Computed values

Crystal; System; Method; Remark; Total electron-impact ionization cross section at the peak [Å²]
gaseous GeH2Ph; name: dihydrido(phenyl)germanium; binary-encounter-Bethe (BEB) theory on Hartree-Fock orbitals with an ωB97M-V threshold; this method missed its lab check; 16.6